Within ωB97M-V with measured sublimation enthalpies and rev-vdW-DF2's formation energy of the solid, the reaction 2 Ru(CO)5(g) + 9 SiH2Cl2(g) → Ru2Si3(s) + 6 SiHCl3(g) + 10 CO(g) + 6 H2(g) (remark: this method missed its lab check) is found to have an enthalpy change of the reaction at 298 K of -0.89 eV.

the gas-phase dissociative ionization e⁻ + ZnCl(OiPr) → ZnCl⁺ + OiPr + 2 e⁻ was studied in PBE0-D3(BJ)//ωB97X-D3(BJ) (remark: not checked against measurements), where its minimum energy thermochemically required for the reaction at 0 K equals 12.38 eV.

F in place of one N atom 2.1 Å below the TiN(100) surface was studied in BEEF-vdW on rescaled rev-vdW-DF2 geometries (remark: the same calculation in rev-vdW-DF2 missed its lab check on pure metals; magnetic, but relaxed without spin), where its substitution energy (F taken from gaseous HF minus ½ H2, N returned to gaseous NH3 minus 3/2 H2) equals 2.15 eV and its seg. energy (ref. like site at depth 4.3 Å, negative favors this site) equals 0.70 eV.

Within scalar-relativistic PBE0, a single gas-phase pair of neutral K and Os atoms (state: lowest found, energy reference: free atoms) (remark: not checked against measurements; lacks spin-orbit coupling, which matters here) is found to have an E_int at R = 1 Å of 140.7 eV, an E_int at R = 1.1 Å of 88.97 eV, an E_int at R = 1.2 Å of 57.12 eV, an E_int at R = 1.3 Å of 36.87 eV, an E_int at R = 1.4 Å of 23.70 eV and an E_int at R = 1.5 Å of 14.82 eV.

A surface Al atom (bonded to 6 Ru and 3 Al, and to O of the adsorbate; level with the adsorbate-free surface's top heavy atom) beside adsorbed atomic O on bare RuAl(110) (coverage 1.00 per nm²) was studied in RPBE ΔSCF on r²SCAN+rVV10 geometries (remark: its lab check passed, but had no case like this; its calibration, in a metal, may not carry over), where its E_B(Al 2p3/2) (E_F = 0, calibrated to one experimental line) equals 72.08 eV.

a lone Mn ad-atom on Mo(110) was studied in transition-state theory on PBEsol with r²SCAN+rVV10's prefactor (remark: the same calculation in r2SCAN+rVV10 missed its lab check on barriers), where its site-to-site jump frequency per path along the easiest direction at 25 °C equals 1.2e+07 s⁻¹, its site-to-site jump frequency per path along the easiest direction at 100 °C equals 1.4e+08 s⁻¹, its site-to-site jump frequency per path along the easiest direction at 250 °C equals 2.2e+09 s⁻¹ and its site-to-site jump frequency per path along the easiest direction at 400 °C equals 1e+10 s⁻¹.

Within r²SCAN-D4//ωB97X-D3(BJ), the reactant complex of the gas-phase reaction Hf(N(CH3)2)3Cp + HOSiH2OSiH2OH → Hf(OSiH2OSiH2OH)(N(CH3)2)2Cp + HN(CH3)2 (singlet; second reactant: a molecular model of a pair of neighbouring silanols; surface modeled: silica) (remark: not checked against measurements) is found to have a relative enthalpy at 298 K (vs. separated reactants) of -61.2 kJ mol⁻¹.

Within r²SCAN+rVV10, a shorted capacitor of tetragonal (P4mm) BaTiO3 (001) between Pt(001) electrodes (13 cation planes thick, ending in TiO2, fcc Pt strained to fit the film, abrupt single-domain model, planes counted from the interface that the polarization points away from) (remark: not checked against measurements) is found to have a LDOS at E_F (cation plane 13) of 0.18 per eV per cation.

Within RPBE, P at the Cu(111)/TaN(0001) coincidence interface with Ta-terminated WC-type TaN (1 solute per 0.66 nm², 4:3 surface unit cell match, twist angle 30°, TaN strain -0.6% and -0.6%) (remark: the same calculation in r2SCAN missed its lab check; an idealized interface, with no sites tried inside the TaN; the conductor would break within itself first) is found to have a Rice-Wang change in cleavage work per impurity atom (negative when embrittling), impurity left on the TaN side of the cleaved interface of -1.93 eV.

Within PBEsol, the band of the Ge-H stretch of GeH2 bonded to two Si (the lower in wavenumber of 2 such; one mode per cell) at the reacting site before the step Cl* + H* → HCl(g) (with one atom from each of two neighbouring top atoms that aren't dimerised (SiH-Cl and GeH-H); each site atom also has an outer H) on Si(001)-(2×1) surface terminated with hydrogen except at the reaction site (simulation cell of 2.4 nm²) is found to have a harmonic normal-mode frequency of 2007 1/cm.

Re on Ga's site in wurtzite GaN (P63mc) (net spin 2 μB at charge +2 and 1 μB at charge +1) was studied in DD-r²SCAN (remark: such barriers missed their lab check, and real ones can be far lower), where its Marcus-theory energy barrier to electron capture, initial charge +2 equals 0.28 eV, its classical barrier for hole capture at charge state +1 (configuration-coordinate diagram) equals 1.35 eV and its Marcus hole-capture barrier, q = +1 equals 1.28 eV.

Br loss from MoBr2* to give MoBr* and Br* on the Si-terminated (112) facet of tetragonal-phase MoSi2 already carrying 12.1 O adatoms per nm² (A = 1.24 nm²) was studied in optB88-vdW//rev-vdW-DF2 (remark: the same calculation in rev-vdW-DF2 missed its lab check on clean surfaces' barriers; the surface itself rearranges; the layer rearranges into a higher form than its reference, and a lower one may exist; the layer has a lower arrangement that the search missed; the saddle has no imaginary mode on a rigid slab; may include a further rebuilding of the surface; the products may have a lower form, or attract), where its reverse reaction barrier with respect to separately adsorbed products equals 0.54 eV.

Within PBEsol, randomly placed interstitial N atoms in hexagonal Ti (P6_3/mmc, #194) (3.1 for every 100 atomic sites of the perfect crystal) is found to have an rms displacement u_rms of atoms from their lattice sites of 0.02 Å, a largest principal strain against the perfect crystal at equal volume (in any cell, uncertain by up to 2 points) of 0.3 % and a mean number of titanium neighbours around an interstitial of 6.

Hf0.5Zr0.5O2 in the antipolar Pbca structure with a cation-site Ce doping level of 6.25% (-1% biaxial strain relative to the polar phase's (111) plane, lowest-energy orientation for this phase, one Hf15Zr15Ce2O64 SQS cell) was studied in LDA (remark: not checked against measurements), where its shortest lattice parameter of the pseudocubic cell equals 4.991 Å, its second-longest pseudocubic lattice parameter equals 5.022 Å and its pseudocubic long-axis length equals 5.188 Å.

The ligand transfer O* + NbF5 → O-NbF4* + F*, which hands F to a top Hf atom (originally bonded to 5 O) on pristine amorphous HfO2 surface (cell area 1.19 nm²) was studied in ωB97M-V//r²SCAN+rVV10 (remark: not checked against measurements; a ligand has nearly transferred in the adsorbed state; one patch of a glass that a learned potential made), where its binding energy of the reactant on the surface before reaction (negative if bound) equals -3.61 eV.

the transition state of the gas-phase reaction HfCl4 + SiH3OH → Hf(OSiH3)Cl3 + HCl (singlet path; second reactant: a molecular model of a lone silanol, in its smallest model; surface modeled: silica) was studied in ωB97X-D3(BJ), where its length of the forming H–Cl bond equals 1.43 Å and its H–Cl Mayer bond order (forming bond) equals 0.68.

a single gas-phase pair of neutral Ni and Lu atoms (lowest-lying state found, central collision (b = 0), energy in the centre-of-mass frame) was studied in scalar-relativistic ωB97M-V (remark: not checked against measurements), where its minimum approach distance at an energy of 1 eV equals 1.720 Å, its minimum approach distance at an energy of 3 eV equals 1.630 Å, its minimum approach distance at an energy of 10 eV equals 1.467 Å, its minimum approach distance at an energy of 30 eV equals 1.278 Å, its minimum approach distance at an energy of 100 eV equals 1.048 Å and its minimum approach distance at an energy of 300 eV equals 0.842 Å.

Within r²SCAN+rVV10, Nd-doped polar orthorhombic ZrO2 (Pca2₁) with Nd on 6.25% of cation sites and charge-compensating vacancies on 1.56% of O sites ((001) layer biaxially strained by +2%, one Zr30Nd2O63 quasirandom cell, no configurational averaging) (remark: not checked against measurements) is found to have a one third of the trace of the static dielectric tensor at fixed strain of 28.3, a static dielectric constant normal to the film at fixed strain of 30.6, a tr(ε_∞)/3 of 4.98, a static dielectric constant for E ∥ a (long axis), clamped cell of 22.8, an ε_22^S (static) of 31.4 and a clamped static relative permittivity along the polar axis c of 30.6.

Within r²SCAN, a stack of nitrided SiO2 on Si(001) (interface 1) (remark: one small model of the interface; the same calculation in HSE06 missed its lab check) is found to have a height of the Si valence band maximum above that of amorphous SiO2 of 3.22 eV and a ΔE_C = E_C(a-SiO2) − E_C(Si) of 2.38 eV.

gaseous HfCl(NMe2) (name: chloro(dimethylamido)hafnium) was studied in binary-encounter-Bethe (BEB) theory on Hartree-Fock orbitals with an ωB97M-V threshold (remark: not checked against measurements; Hartree-Fock's electronic state may differ from DFT's; the spin-orbit correction may lower a closed shell slightly too much), where its total electron impact ionisation cross-section at 8 eV equals 0.495 Å², its total electron impact ionisation cross-section at 10 eV equals 1.39 Å², its total electron impact ionisation cross-section at 12 eV equals 2.33 Å², its total electron impact ionisation cross-section at 15 eV equals 4.16 Å², its total electron impact ionisation cross-section at 20 eV equals 7.54 Å² and its total electron impact ionisation cross-section at 30 eV equals 12.0 Å².

An In atom (bonded to 5 O; 3.97 Å from the defect) at an O vacancy (charge +2; the missing O was bonded to 2 In and 1 Ga; nearest metals In at 2.1 Å, In at 2.5 Å, Ga at 2.6 Å, Ga at 3.2 Å and Zn at 3.6 Å) in a-InGaZnO4 (low density, 5.53 g/cc) was studied in HSE06 on r²SCAN geometries (remark: such values missed their lab check, which had only other elements; a learned potential made the glass; includes a lasting rearrangement of the glass; the sign means little, as η is near 1), where its ¹¹⁵In C_Q equals -258 MHz.

Within RPBE//rev-vdW-DF2, the reaction cyclo[CH2CH2CH2CH2CH2]* → cyclo[CH2CH2CH2CH2CH]* + H* on Si-terminated TaSi2(10-12) (remark: the barrier may be too low, as DFT didn't follow the whole path; the reactant is unbound in this method, so this means little) is found to have an activation barrier relative to the adsorbed reactant of 1.55 eV.

Within r²SCAN, an In atom (bonded to 6 O; 3.86 Å from the defect) at interstitial H (charge -1; as H on metal; nearest metals Zn at 1.5 Å, In at 2.2 Å, Zn at 2.5 Å, In at 2.6 Å and Zn at 2.8 Å) in amorphous In-Zn oxide (In:Zn = 1:2) (remark: not checked against measurements; a learned potential made the glass; usually not the lowest form at this charge; includes a lasting rearrangement of the glass; without the cell's charged background, about 0.2 eV higher per unit of positive charge; with the core hole its sign may differ) is found to have an In 1s binding energy shift in the initial-state approximation, relative to the In mean in the pristine film of 0.28 eV and an initial-state indium 1s core-electron binding energy minus that of the same atom without the defect of 0.12 eV.

C on Si's site next to O on C's site in 4H-SiC (P63mc) (4H polytype, charge 0, on the Si site with 4 C at 1.88 to 1.89 Å and the C site with 4 Si at 1.88 to 1.90 Å) was studied in r²SCAN, where its Bader effective charge of an individual C atom at a distance of 4.3 Å from the defect center equals -2.76 e.

An O atom (bonded to 1 Ga and 3 Zn; to 2 Ga and 1 Zn without the defect; 2.66 Å from the defect) at an O vacancy (charge +2; the missing O was bonded to 2 Ga and 2 Zn; nearest metals Zn at 1.6 Å, Zn at 2.1 Å, Ga at 2.4 Å, Ga at 2.9 Å and Zn at 3.1 Å) in amorphous oxide of Ga and Zn in the atomic ratio 1:2 was studied in LAK on r²SCAN geometries (remark: such values missed their lab check; a learned potential made the glass; includes a lasting rearrangement of the glass), where its oxygen-17 quadrupolar coupling C_Q equals 2.32 MHz.

the gas-phase dissociation SiF(NH2)3 → SiF(NH2)2 + NH2 was studied in PBE0-D3(BJ)//ωB97X-D3(BJ) (remark: not checked against measurements), where its BDE at 0 K equals 4.69 eV.

Within B3LYP-D4/C-PCM, the aqueous cleavage of the Si-Br bond of SiH(SiH3)2-Br (a cluster model of silicon after a halogen's etch) by HF2⁻ (3 further explicit waters, etchant at 1 mol/L, associative path) (remark: this method missed its lab check) is found to have a rise in G at 25 °C evaluated between the same two points as the ωB97M-V barrier of 71.7 kJ mol⁻¹.

Within detailed balance with unit sticking on rev-vdW-DF2, CH3CH2OH on Ru(0001) (remark: this method missed its lab check on binding energies) is found to have a base-10 logarithm of the desorption rate constant in s⁻¹ at 200 °C of 8.0, a base-10 logarithm of the desorption rate constant in s⁻¹ at 300 °C of 9.4 and a base-10 logarithm of the desorption rate constant in s⁻¹ at 400 °C of 10.3.

Within LAK ΔSCF on r²SCAN geometries, an O atom (bonded to 1 Al at 1.81 Å and 3 W at 2.03 to 2.15 Å; 3.0 Å from the defect's centre; 1.1 Å outside the electrode's outer plane) at Cl on O's site (1.8 Å into the amorphous Al2O3 from the electrode's outer plane) in a stack of W(110)/a-Al2O3/W(110) MIM structure with 6.2 added oxygen atoms per nm² (remark: atoms' shifts narrowly missed their lab check; one small model of the interface; the stack has a lower, rebuilt form; includes a wider rearrangement of the stack; atoms move off their sites; the shift's zero is unsure by a few tenths of an eV) is found to have an O 1s core-level shift relative to the mean binding energy 3 to 5.5 Å from the metal in defect-free amorphous Al2O3 of -0.66 eV.

Er-doped polar orthorhombic Hf0.5Zr0.5O2 (Pca2₁) with Er on 6.25% of cation sites and charge-compensating vacancies on 1.56% of O sites (at zero stress, single quasirandom Hf15Zr15Er2O63 supercell without domain walls, tensor axes: 1 long axis, 3 along P (P = 0 in fluorite)) was studied in r²SCAN+rVV10 (remark: not checked against measurements), where its second-order elastic constant C11 equals 377 GPa, its second-order elastic constant C22 equals 387 GPa, its second-order elastic constant C33 equals 381 GPa, its second-order elastic constant C23 equals 128 GPa, its second-order elastic constant C13 equals 117 GPa and its second-order elastic constant C12 equals 151 GPa.

Within harmonic transition-state theory on r²SCAN+rVV10//rev-vdW-DF2, the reaction Mo(NH2)(HI)* → Mo(NH2)* + HI* on Mo/N-terminated β-Mo2N(001) (remark: the same calculation in rev-vdW-DF2 missed its lab check on barriers) is found to have a log10(k_1/s⁻¹), forward step, T = 200 °C of 8.7, a log10(k_1/s⁻¹), forward step, T = 300 °C of 9.4, a log10(k_1/s⁻¹), forward step, T = 400 °C of 9.9 and a log10 k_b (s⁻¹ per site, unit coverages) at 300 °C of 10.2.

HfI4 adsorbed on Cu2O(100) with 5.6 bridging OH/nm² (model of native copper oxide) (cell footprint 1.43 nm², gas pressure set to 10 Pa) was studied in transition-state theory on r²SCAN+rVV10 (remark: not checked against measurements; includes a rearrangement of the surface), where its log10(θ) at adsorption-desorption equilibrium for the intact molecule, 250 °C, reactions ignored equals 0.0.